DFT (r2SCAN) run on monoclinic HfO2 in #14, Ca dopant on a Hf site paired with a F interstitial, net spin 1 μB at charge -2 and 0 μB at charge -3, in a metastable form at charge -2 (remark: one charge is never the lowest (negative U); this method missed its lab check) finished: trap level E_t − E_v (-2/-3) = 1.16 eV, trap depth E_c − E_t (-2/-3) = 3.42 eV